When Cd2Pb (space group Fm-3m, no. 225) (constrained to the Mg2Pb lattice) is calculated with r²SCAN+D3(BJ), the electronic density of states near the Fermi level (within about 0.2 eV) is 0.255 states/eV per atom and the average electron speed at the Fermi level is 10.75 10⁵ m/s.
When TaPd (space group P4/nmm, no. 129) (-1% [100] uniaxial strain) is calculated with hybrid DFT (HSE06), the electronic density of states near the Fermi level (within about 0.2 eV) is 0.341 states/eV per atom and the average electron speed at the Fermi level is 7.125 10⁵ m/s.
When VFeCo6 (space group P-6m2) is calculated with DFT-PBEsol (remark: doubtful), the electronic density of states near the Fermi level (within about 0.2 eV) is 1.081 states/eV per atom, the spin polarisation near the Fermi level is -42.62 %, the maximum local spin moment is 2.205 Bohr magnetons, the polycrystalline shear modulus in the Voigt-Reuss-Hill approximation is 114.0 GPa, the isotropic Young's modulus in the Voigt–Reuss–Hill (VRH) scheme is 273.9 GPa and the elastic tensor component C11 is 364.2 GPa.
We ran DFT (LDA) on Zr2Ag2Mg3Sn (space group Fmmm, no. 69) and found that its electronic density of states near the Fermi level (within about 0.2 eV) is 0.622 states/eV per atom.
When MoRu2Ni (space group P4/mmm) (-0.8% uniaxial strain along [100]) is calculated with DFT-PBEsol, the electronic density of states near the Fermi level (within about 0.2 eV) is 0.703 states/eV per atom, the average electron speed at the Fermi level is 4.419 10⁵ m/s, the strain energy per atom is 0.947 meV/atom and the uniaxial normal stress (compression negative) is -2.656 GPa.
We ran DFT-PBEsol on VNi3 (space group P63/mmc, no. 194) (constrained to the VCu3 lattice) and found that its electronic density of states near the Fermi level (within about 0.2 eV) is 1.191 states/eV per atom and its maximum local spin moment is 0.133 Bohr magnetons.
When Au4Bi3Sb (space group I4/mmm, no. 139) is calculated with DFT-PBEsol, the electronic density of states near the Fermi level (within about 0.2 eV) is 0.487 states/eV per atom.
We ran r²SCAN+SOC on Ti2CSi (space group P63/mmc) (remark: doubtful) and found that its electronic density of states near the Fermi level (within about 0.2 eV) is 0.365 states/eV per atom.
We ran DFT-PBEsol on AuGaTeSe (space group P4mm) and found that its electronic density of states near the Fermi level (within about 0.2 eV) is 0.366 states/eV per atom.
We ran DFT (LDA) on AgCu7 (space group Fm-3m) and found that its electronic density of states near the Fermi level (within about 0.2 eV) is 0.321 states/eV per atom.
We ran DFT-PBEsol on In4BaAs2 (space group R-3m, no. 166) and found that its electronic density of states near the Fermi level (within about 0.2 eV) is 0.464 states/eV per atom.
We ran r²SCAN+rVV10 on Sn2ZrS3Te3 (space group P3m1, no. 156) (+0.8% [11-20] uniaxial strain) and found that its electronic density of states near the Fermi level (within about 0.2 eV) is 0.197 states/eV per atom, its strain energy per atom is 0.399 meV/atom and its uniaxial normal stress (compression negative) is 0.606 GPa.
When CaAg2AlSe4 (space group I222, no. 23) (constrained to the BaAg2AlSe4 lattice) is calculated with DFT (LDA), the electronic density of states near the Fermi level (within about 0.2 eV) is 0.329 states/eV per atom.
When NdRu2AsP (space group I4mm, no. 107) (constrained to the LaRu2AsP lattice) is calculated with hybrid DFT (HSE06), the electronic density of states near the Fermi level (within about 0.2 eV) is 0.814 states/eV per atom, the spin polarisation near the Fermi level is 65.79 % and the maximum local spin moment is 3.545 Bohr magnetons.
When Ti3Nb3Ge4 (space group Amm2, no. 38) (+2% (001) biaxial strain) is calculated with DFT-PBEsol, the electronic density of states near the Fermi level (within about 0.2 eV) is 0.406 states/eV per atom, the strain energy per atom is 11.10 meV/atom and the average in-plane stress (tensile positive) is 5.544 GPa.
When CaNiSi2 (space group Cmmm, no. 65) is calculated with HISS, the electronic density of states near the Fermi level (within about 0.2 eV) is 0.255 states/eV per atom, the polycrystalline shear modulus in the Voigt-Reuss-Hill approximation is 75.09 GPa, the isotropic Young's modulus in the Voigt–Reuss–Hill (VRH) scheme is 182.3 GPa, the E − E(Cmcm) is 11.85 meV/atom, the Poisson's ratio (Voigt–Reuss–Hill average) is 0.214 and the longitudinal acoustic velocity (polycrystalline average) is 7.269 km s⁻¹.